r2SCAN+rVV10 on rev-vdW-DF2 geometries run on clean rutile SnO2(110) slab, ordered monolayer of the phosphonic acid C11H23O3P (R-PO(OH)2 → RPO3H* + H*, R = undec-10-enyl, H* on a surface anion) (remark: not checked against measurements; sensitive to the slab's thickness; a small difference, which magnifies errors; at one density or more, a proton has passed between the heads, so the equation gives their average form; at one density or more, protons moved, so the layer isn't quite the equation's product) finished: reaction energy per added molecule (on going from 2.33 to 3.11 per nm², negative if favourable) = -3.0 eV